r2SCAN+rVV10 shifted to the HSE06 gap predicts that TiZr3S8 in R-3m, rhombohedral has a long-wavelength index of refraction of 2.98, an ε_∞ of 8.91, an index of refraction n for 589 nm light of 3.84, a long-wavelength Δn of 0.536, a birefringence at 589 nm of 1.045 and an optical absorption edge at 1 μm⁻¹ (direct transitions only) of 1.65 eV.

r²SCAN gives CuPdTi in I4mm, tetragonal an elastic tensor component C11 of 200 GPa, an elastic tensor component C12 of 177 GPa, an elastic tensor component C13 of 122 GPa, an elastic tensor component C33 of 301 GPa, an elastic tensor component C44 of 78.6 GPa and an elastic tensor component C66 of 122 GPa.

r²SCAN gives Y5Mg5Fe4Al12Si6 in P4/mmm a mean Bader charge on yttrium atoms of 1.44 e, a mean Bader charge on magnesium atoms of 1.52 e, a mean Bader charge on iron atoms of -1.83 e, a mean Bader charge on aluminum atoms of 0.00 e and a mean Bader charge on silicon atoms of -1.25 e.

r2SCAN with spin–orbit coupling predicts that CrTi3P6O24 in R3, rhombohedral has a valence-band spin splitting of 1 meV and a conduction-band spin splitting of 0.00 meV.